With CCSD(T)//ωB97X-D3(BJ), we obtain for the gas-phase dissociative electron attachment e⁻ + HfCpCl → HfCp + Cl⁻ (remark: not checked against measurements; a ground state's spin is unsure; spin-contaminated) a thermochemical threshold at 0 K of 1.80 eV.
With PBEsol on HSE06 geometries, we obtain for the (B<sub>Si</sub> + P<sub>Si</sub>) complex in beta-silicon nitride (No. 176) (charge -1, spin 1/2, about C1 symmetry, nucleus: Si with 4 N at 1.72 to 1.74 Å, 3.15 Å from the atom with the most spin) (remark: this charge is never the stable one) a site spin magnetisation (Voronoi-cell integration) of 0.029 electrons.
Calculations on one N atom replacing one O atom in amorphous In-Ga-Zn oxide (In:Ga:Zn atomic ratio 5:1:3) (O site with d(O–Ga) = 1.92 Å, d(O–Zn) = 2.14 Å and d(O–In) = 2.26, 2.28 Å in the defect-free cell, ε<sub>F</sub> at CBM, μ = ½E(N<sub>2</sub>) and ½E(O<sub>2</sub>)) with HISS (remark: a learned potential made the glass; not checked against measurements, and a related check on crystals missed; a single hole may be bound too weakly; one site in one model) yield an E<sub>f</sub> (q = 0) of 5.06 eV.
Calculations on an In atom (with a share of the trapped electrons; neighbours O at 2.15, 2.20, 2.20 and 2.24 Å; nearest metal Zn at 2.83 Å; 1.75 Å from the defect) at an O vacancy (charge 0; the missing O was bonded to 1 In and 2 Zn; nearest metals Zn at 1.4 Å, In at 1.7 Å, Zn at 1.8 Å, In at 3.2 Å and Zn at 3.5 Å) in a-InGaZnO<sub>4</sub> cooled at a rate of 270 × 10¹² K/s with DFT (r2SCAN) (remark: such values missed their lab check, which had only other elements; a learned potential made the glass; the structure isn't a minimum in HSE06) yield a ¹¹⁵In NQCC (C_Q) of 158 MHz and a η<sub>Q</sub> of 0.55.
With PBE0-D3(BJ)//ωB97X-D3(BJ), we obtain for an intermediate of the gas-phase ligand exchange Ni(tmeda)Cl2 + AlH(CH3)2 → NiH(tmeda)Cl + Al(CH3)2Cl (triplet, with both the old and the new bonds; tmeda: tetramethylethylenediamine) (remark: not checked against measurements) a H − H(separated reactants) at 298 K of -136.1 kJ/mol.
Calculations on the reaction 1/2 F2(g) → F(surface) on clean RuAl(110) surface after uptake of 8.0 F atoms/nm² (1.00 nm² slab cell) with RPBE//r2SCAN+rVV10 (remark: r2SCAN+rVV10 missed its lab check; a rebuilt layer, which a real surface needn't reach; r2SCAN+rVV10's magnetism here may be an artefact) yield a mean energy of reaction for building up this coverage from zero of -3.70 eV and a coverage-averaged reaction energy, 4.0 nm⁻² → this coverage of -3.98 eV.
With r2SCAN ΔSCF on HSE06 geometries, we obtain for an O atom (bonded to 2 Al at 1.71 to 1.76 Å with an angle of 128°; 3.6 Å from the defect's centre; 3.6 Å into the amorphous Al2O3 from the interface) at an O vacancy (charge -2; 4.4 Å into the amorphous Al2O3 from the interface) in a stack of a-Al<sub>2</sub>O<sub>3</sub>/a-SiO<sub>2</sub> stack (remark: atoms' shifts narrowly missed their lab check; one small model of the interface; includes a wider rearrangement of the stack) an O 1s binding energy shift with respect to the same atom without the defect of -2.44 eV.
With B3LYP-D4/C-PCM, we obtain for the first transition state in the aqueous cleavage of the Si-O bond of SiF3-OAs(OH)2 (a cluster model of arsenic-doped oxide) by H3PO4 (3 further explicit waters, etchant at 1 mol/L, associative path; at this point: Si-O forms) an interatomic distance r(Si-O) for the bond to the departing group of 1.602 angstrom, a magnitude of the imaginary vibrational frequency of 174 1/cm, a r(Si–O, forming) of 2.251 angstrom and a ∠(incoming group···central atom–leaving group) of 85 deg.
With PBEsol on rescaled r2SCAN geometries (VASP), we obtain for tin on an aluminum site at a coherent twin boundary (CTB) on (111) in aluminum (No. 225) (remark: not checked against measurements) an E<sub>seg</sub> at the site nearest the fault plane, negative for binding of -0.079 eV.
With r2SCAN-D4/SMD//B3LYP-D4 with no outer waters and a literature proton hydration energy, we obtain for the aqueous ligand substitution [Sb(OH)<sub>3</sub>] + H⁺ + Cl⁻ → [SbCl(OH)<sub>2</sub>] + H<sub>2</sub>O (remark: not checked against measurements, and ωB97M-V/SMD's mean absolute error on binding constants is 8.1 log units) a decadic logarithm of K<sub>eq</sub> at 25 °C of 7.8.
Calculations on the gas-phase dissociative ionization e⁻ + CuCp(py) → Cu(py) + Cp⁺ + 2 e⁻ (py: pyridine) with r2SCAN-D4//ωB97X-D3(BJ) (remark: not checked against measurements) yield a thermochemical threshold at 0 K of 11.51 eV.
With scalar-relativistic r2SCAN, we obtain for the isolated neutral Sr–La diatomic system (putative electronic ground state) a splitting between the two lowest-energy electron configurations found (R = 2 Å) of 0.46 eV, a splitting between the two lowest-energy electron configurations found (R = 2.2 Å) of 0.31 eV, a splitting between the two lowest-energy electron configurations found (R = 2.4 Å) of 0.14 eV, a splitting between the two lowest-energy electron configurations found (R = 2.6 Å) of 0.02 eV, a splitting between the two lowest-energy electron configurations found (R = 2.8 Å) of 0.03 eV and a splitting between the two lowest-energy electron configurations found (R = 3 Å) of 0.01 eV.